DFT results

Formula  System  Theory  Remark  Result
a-InGaO (In:Ga = 1:5)  O atom (bonded to 3 Ga; 2.88 Å from the defect) at an O vacancy holding one H (charge -1; as H on metal; the missing O was bonded to 3 Ga; nearest metals Ga at 1.4 Å, Ga at 1.9 Å, Ga at 2.0 Å, Ga at 3.2 Å and Ga at 3.5 Å)  DFT (r2SCAN)  such values missed their lab check; a learned potential made the glass; metals trap two of the electrons, and in HSE06 such forms are almost never as stable as charge +1  quadrupole coupling C_Q of ¹⁷O 5.68 MHz; field-gradient asymmetry η 0.58
low-density non-crystalline InGaZnO<sub>4</sub> (mass density 5.53 g/cm³)  O atom (bonded to 1 Ga and 2 Zn; to 1 Ga and 3 Zn without the defect; 2.89 Å from the defect) at interstitial H (charge +1; as a hydroxyl; nearest metals Ga at 2.3 Å, Zn at 2.3 Å, Zn at 2.7 Å, Ga at 2.8 Å and In at 3.0 Å)  HSE06 on r²SCAN geometries  such values missed their lab check; a learned potential made the glass  quadrupole coupling C_Q of ¹⁷O 4.70 MHz
a-InZnO (In:Zn = 1:2)  O atom (bonded to 1 In and 3 Zn; 2.48 Å from the defect) at an O vacancy (charge 0; the missing O was bonded to 1 In and 3 Zn; nearest metals Zn at 1.6 Å, In at 1.6 Å, Zn at 2.2 Å, Zn at 2.8 Å and In at 3.3 Å)  DFT (r2SCAN)  such values missed their lab check; a learned potential made the glass; it may ionize in a larger cell  quadrupole coupling C_Q of ¹⁷O 2.70 MHz; field-gradient asymmetry η 0.16
a-InGaO (In:Ga = 1:2)  O atom (bonded to 1 In and 2 Ga at 1.80 to 2.08 Å), no defects, quench #7  HSE06 on r²SCAN geometries  such values missed their lab check; a learned potential made the glass  quadrupole coupling C_Q of ¹⁷O 5.21 MHz
amorphous Ga-Zn oxide (Ga:Zn = 1:1)  O atom (bonded to 2 Ga and 1 Zn; 3.12 Å from the defect) at an O vacancy holding one H (charge +1; as H on metal; the missing O was bonded to 2 Ga and 1 Zn; nearest metals Ga at 1.8 Å, Zn at 2.0 Å, Ga at 3.1 Å, Ga at 3.5 Å and Zn at 3.6 Å)  DFT (r2SCAN)  such values missed their lab check; a learned potential made the glass  quadrupole coupling C_Q of ¹⁷O 6.51 MHz; field-gradient asymmetry η 0.24
a-GaZnO (Ga:Zn = 2:1)  O atom (bonded to 2 Ga at 1.79 to 1.82 Å), no defects, quench #7  HSE06 on r²SCAN geometries  such values missed their lab check; a learned potential made the glass  quadrupole coupling C_Q of ¹⁷O 5.02 MHz
a-InZnO (In:Zn = 2:1)  O atom (neighbours Zn at 2.05 Å (which has 4 O), In at 2.10 Å (5 O), In at 2.22 Å (7 O), In at 2.24 Å (5 O); 3.9 Å from the defect) at an O vacancy holding one H (charge +1; as H on metal; the missing O was bonded to 4 In and 1 Zn; nearest metals Zn at 2.1 Å, In at 2.3 Å, In at 2.3 Å, In at 2.5 Å and In at 2.7 Å)  HSE06 on r²SCAN geometries  such values missed their lab check; a learned potential made the glass  quadrupole coupling C_Q of ¹⁷O 0.83 MHz; field-gradient asymmetry η 0.33
amorphous In-Ga-Zn oxide (In:Ga:Zn = 2:1:3)  O atom (bonded to 1 In and 2 Ga; 2.95 Å from the defect) at an O vacancy (charge 0; the missing O was bonded to 1 In and 3 Zn; nearest metals In at 1.4 Å, Zn at 1.9 Å, Zn at 2.0 Å, Zn at 2.2 Å and Zn at 3.2 Å)  HSE06 on r²SCAN geometries  such values missed their lab check; a learned potential made the glass  quadrupole coupling C_Q of ¹⁷O 4.58 MHz
amorphous In-Ga-Zn oxide (In:Ga:Zn = 3:1:1)  O atom (bonded to 4 In at 2.09 to 2.31 Å), defect-free, quenched sample 7  DFT (r2SCAN)  such values missed their lab check; a learned potential made the glass  quadrupole coupling C_Q of ¹⁷O -1.83 MHz; field-gradient asymmetry η 0.36
amorphous Ga-Zn oxide (Ga:Zn = 1:2)  O atom (bonded to 4 Zn; to 3 Zn without the defect; 3.85 Å from the defect) at interstitial H (charge -1; as a hydroxyl; nearest metals Ga at 2.3 Å, Ga at 2.5 Å, Ga at 2.5 Å, Zn at 3.0 Å and Zn at 3.5 Å)  HSE06 on r²SCAN geometries  such values missed their lab check; a learned potential made the glass; metals trap two of the electrons, and in HSE06 such forms are almost never as stable as charge +1  quadrupole coupling C_Q of ¹⁷O 1.96 MHz
amorphous Ga-Zn oxide (Ga:Zn = 5:1)  O atom (bonded to 1 Ga and 2 Zn at 1.81 to 1.95 Å), defect-free, quenched sample 4  HSE06 on r²SCAN geometries  such values missed their lab check; a learned potential made the glass  quadrupole coupling C_Q of ¹⁷O 5.37 MHz
amorphous oxide with a metal composition of In:Ga:Zn = 3:2:1  O atom (neighbours Ga at 1.86 Å (which has 4 O), In at 2.16 Å (5 O), In at 2.46 Å (6 O); 2.06 Å from the defect) at an O vacancy (charge +2; the missing O was bonded to 2 In and 1 Ga; nearest metals Ga at 2.1 Å, In at 2.4 Å, In at 2.4 Å, In at 3.5 Å and Ga at 3.7 Å)  DFT (r2SCAN)  such values missed their lab check; a learned potential made the glass  quadrupole coupling C_Q of ¹⁷O 5.80 MHz; field-gradient asymmetry η 0.34
amorphous oxide with a metal composition of In:Ga:Zn = 1:3:6  O atom (bonded to 1 Ga and 3 Zn; 2.47 Å from the defect) at an O vacancy with one H 4.2 Å away (charge -1; as H on metal; the missing O was bonded to 1 Ga and 3 Zn; the metals nearest to the vacant site are Zn at 1.4 Å, Zn at 1.4 Å, Zn at 1.6 Å, Zn at 3.4 Å and Zn at 3.4 Å)  HSE06 on r²SCAN geometries  such values missed their lab check; a learned potential made the glass; metals trap two of the electrons, and in HSE06 such forms are almost never as stable as charge +1; the sign means little, as η is near 1  quadrupole coupling C_Q of ¹⁷O 4.01 MHz
a-InGaO (In:Ga = 3:1)  O atom (bonded to 3 In and 1 Ga; 2.67 Å from the defect) at an O vacancy holding one H (charge +1; as H on metal; the missing O was bonded to 3 In and 1 Ga; nearest metals In at 2.1 Å, In at 2.1 Å, Ga at 2.4 Å, In at 2.6 Å and In at 3.6 Å)  DFT (r2SCAN)  such values missed their lab check; a learned potential made the glass  quadrupole coupling C_Q of ¹⁷O 4.58 MHz; field-gradient asymmetry η 0.17
amorphous oxide with a metal composition of In:Ga:Zn = 2:3:1  O atom (of a hydroxyl; neighbours Zn at 2.23 Å (which has 5 O), Ga at 2.32 Å (5 O), In at 2.39 Å (6 O), In at 2.45 Å (6 O); H at 0.971 Å; 0.97 Å from the defect) at an O vacancy holding two H (charge +2; as one H on metal and a hydroxyl; the missing O was bonded to 1 In and 2 Ga; nearest metals Ga at 1.9 Å, In at 2.1 Å, Ga at 2.5 Å, In at 3.1 Å and Ga at 3.5 Å)  DFT (r2SCAN)  such values missed their lab check; a learned potential made the glass  quadrupole coupling C_Q of ¹⁷O -6.46 MHz; field-gradient asymmetry η 0.28
amorphous In-Ga oxide (In:Ga = 2:1)  O atom (bonded to 4 In; 3.86 Å from the defect) at interstitial H (charge -1; as a hydroxyl; nearest metals Ga at 2.3 Å, In at 2.4 Å, In at 2.5 Å, In at 2.7 Å and In at 2.8 Å)  HSE06 on r²SCAN geometries  such values missed their lab check; a learned potential made the glass; it may ionize in a larger cell; metals trap two of the electrons, and in HSE06 such forms are almost never as stable as charge +1  quadrupole coupling C_Q of ¹⁷O 3.58 MHz
amorphous oxide with a metal composition of In:Ga:Zn = 1:4:1  O atom (bonded to 1 In and 2 Ga; 3.37 Å from the defect) at an O vacancy holding two H (charge 0; as two H on metals; the missing O was bonded to 1 In, 1 Ga and 2 Zn; nearest metals Zn at 1.9 Å, Zn at 2.0 Å, In at 2.2 Å, Ga at 2.3 Å and Ga at 3.6 Å)  DFT (r2SCAN)  such values missed their lab check; a learned potential made the glass; includes a lasting rearrangement of the glass  quadrupole coupling C_Q of ¹⁷O 5.41 MHz; field-gradient asymmetry η 0.24
a-InZnO (In:Zn = 5:1)  O atom (neighbours In at 2.03 Å (which has 6 O), In at 2.03 Å (6 O), In at 2.10 Å (6 O); 3.63 Å from the defect) at an O vacancy holding one H (charge -1; as H on metal; the missing O was bonded to 3 In; nearest metals In at 1.8 Å, In at 2.1 Å, In at 2.4 Å, In at 3.4 Å and In at 3.6 Å)  LAK on r²SCAN geometries  such values missed their lab check; a learned potential made the glass; it may ionize in a larger cell; metals trap two of the electrons, and in HSE06 such forms are almost never as stable as charge +1  quadrupole coupling C_Q of ¹⁷O 3.75 MHz; field-gradient asymmetry η 0.13
amorphous In-Zn oxide (In:Zn = 1:1)  O atom (bonded to 2 In and 1 Zn; to 3 In and 1 Zn without the defect; 3.25 Å from the defect) at an O vacancy with one H 2.3 Å away (charge -1; as H on metal; the missing O was bonded to 1 In and 3 Zn; the metals nearest to the vacant site are In at 1.9 Å, Zn at 2.0 Å, Zn at 2.2 Å, Zn at 2.2 Å and In at 3.0 Å)  HSE06 on r²SCAN geometries  such values missed their lab check; a learned potential made the glass; it may ionize in a larger cell; metals trap two of the electrons, and in HSE06 such forms are almost never as stable as charge +1  quadrupole coupling C_Q of ¹⁷O 4.30 MHz
amorphous In-Ga-Zn oxide (In:Ga:Zn = 2:1:2)  O atom (bonded to 1 In and 2 Ga; 2.64 Å from the defect) at an O vacancy (charge +2; the missing O was bonded to 2 In, 1 Ga and 1 Zn; nearest metals Ga at 1.6 Å, Zn at 1.9 Å, In at 2.5 Å, In at 2.7 Å and In at 3.3 Å)  DFT (r2SCAN)  such values missed their lab check; a learned potential made the glass; includes a lasting rearrangement of the glass  quadrupole coupling C_Q of ¹⁷O 6.66 MHz; field-gradient asymmetry η 0.31
amorphous oxide with a metal composition of In:Ga:Zn = 10:1:1  O atom (bonded to 2 In and 1 Ga at 1.81 to 2.11 Å) (the lower in coupling of 2 such), no defects, quench #5  DFT (r2SCAN)  such values missed their lab check; a learned potential made the glass  quadrupole coupling C_Q of ¹⁷O 4.11 MHz; field-gradient asymmetry η 0.82
a-InZnO (In:Zn = 1:3)  O atom (bonded to 3 Zn; 3.32 Å from the defect) at interstitial H (charge +1; as a hydroxyl; nearest metals Zn at 2.4 Å, Zn at 2.5 Å, Zn at 2.7 Å, In at 2.8 Å and Zn at 3.0 Å)  HSE06 on r²SCAN geometries  such values missed their lab check; a learned potential made the glass  quadrupole coupling C_Q of ¹⁷O 4.26 MHz
a-InGaO (In:Ga = 1:1)  O atom (bonded to 1 In and 2 Ga; 2.53 Å from the defect) at an O vacancy holding one H (charge +1; as H on metal; the missing O was bonded to 1 In and 2 Ga; nearest metals Ga at 1.9 Å, In at 2.2 Å, Ga at 2.4 Å, Ga at 2.9 Å and Ga at 3.5 Å)  LAK on r²SCAN geometries  such values missed their lab check; a learned potential made the glass  quadrupole coupling C_Q of ¹⁷O 5.95 MHz
amorphous In-Ga-Zn oxide (In:Ga:Zn = 4:1:1)  O atom (bonded to 3 In and 1 Zn; 2.57 Å from the defect) at an O vacancy with one H 3.7 Å away (charge -1; as H on metal; the missing O was bonded to 4 In; the metals nearest to the vacant site are Ga at 1.7 Å, In at 1.7 Å, In at 1.8 Å, In at 3.2 Å and Zn at 3.6 Å)  HSE06 on r²SCAN geometries  such values missed their lab check; a learned potential made the glass; it may ionize in a larger cell; metals trap two of the electrons, and in HSE06 such forms are almost never as stable as charge +1  quadrupole coupling C_Q of ¹⁷O 1.59 MHz